Calculated properties

1. Ti3IrPtIn3 (P-6, No. 174), 193Ir Mössbauer parameters: r2SCAN QS(Ir) 2.03 mm/s, EFG Vzz (Ir) 12.5 ×10²¹ V/m², EFG asymmetry parameter η at the Ir site 0.58
2. Ruddlesden-Popper Sr2HfO4, Al_Hf: r2SCAN with HSE06 band edges (remark: further charges may be stable; The perfect crystal gains by a distortion that a defect or a carrier set off in another calculation, so it is probably unstable at 0 K, and these numbers are for the undistorted form) trap level Et − Ev (0/−) 1.19 eV, trap depth Ec − Et (0/−) 4.08 eV